Simulation summary

At the r2SCAN+D3(BJ) level, Hf4AsPTe4 (space group C2/m) shows a density of states within about 0.4 eV of the Fermi level of 0.308 states/eV per atom, a highest zone-centre vibration of the computed cell of 346.4 cm⁻¹ and an energy of mixing from Hf2PTe2 and Hf2AsTe2 in the R-3m structure of 0.753 meV/atom.
According to DFT-HSE06, the Ba-Zn compound Ba2Zn (space group C2/m) has a density of states within about 0.4 eV of the Fermi level of 0.858 states/eV per atom.
According to DFT (LDA), FeNiCo2Ge8 (space group Immm) has a density of states within about 0.4 eV of the Fermi level of 0.454 states/eV per atom.
According to DFT-HSE06, SrLaAu2Sn2 (space group C2/m) has a density of states within about 0.4 eV of the Fermi level of 0.459 states/eV per atom.
At the DFT-r2SCAN level, HfTiVInC (space group Pmmm) shows a density of states within about 0.4 eV of the Fermi level of 0.661 states/eV per atom and a highest zone-centre vibration of the computed cell of 673.7 cm⁻¹.
At the DFT-PBEsol level, Nb2WCN2 (space group Pm) shows a density of states within about 0.4 eV of the Fermi level of 0.191 states/eV per atom.
At the vdW-DF2 level, Au5InF8 (space group I-4) (on the lattice of Ag5InF8) shows a density of states within about 0.4 eV of the Fermi level of 0.508 states/eV per atom.
At the DFT-HSE06 level, Al2GaB6 (space group R-3m) shows a density of states within about 0.4 eV of the Fermi level of 0.112 states/eV per atom, a shear modulus (Hill average) of 106.6 GPa, a Young's modulus (Hill average) of 267.6 GPa, a highest zone-centre vibration of the computed cell of 976.4 cm⁻¹, an energy of mixing from AlB2 and GaB2 in the P6/mmm structure of 14.65 meV/atom and a Poisson's ratio (Hill average) of 0.255.